Computed values

DD-PBE0 on HSE06 geometries run on carbon (C) (space group Fd-3m, No. 227), Pd_{C}, charge 0, spin 1, about C3v symmetry, nucleus: C with 4 C at 1.48 to 1.56 Å, 2.59 Å from the atom with the most spin, mean of 6 alike finished: isotropic ¹³C hyperfine coupling a = -4.57 MHz, axial ¹³C hyperfine coupling b (A∥ = a + 2b) = 0.69 MHz, net spin on the atom (in its Voronoi cell) = 0.011 electrons
HSE06 run on 4H-silicon carbide (space group P6_3mc, No. 186), C_{Si}-F_{C} complex, 4H polytype, charge +2, spin 1/2, on the hexagonal site of Si and the quasi-cubic site of C, about Cs symmetry, nucleus: C with 1 C at 1.56 Å and 3 Si at 1.92 to 1.94 Å, 1.56 Å from the atom with the most spin, mean of 2 alike finished: isotropic ¹³C hyperfine coupling a = -22.0 MHz, axial ¹³C hyperfine coupling b (A∥ = a + 2b) = 1.81 MHz, net spin on the atom (in its Voronoi cell) = 0.016 electrons, net s spin on the atom (in its PAW sphere) = -0.004 electrons, net p spin on the atom (in its PAW sphere) = -0.007 electrons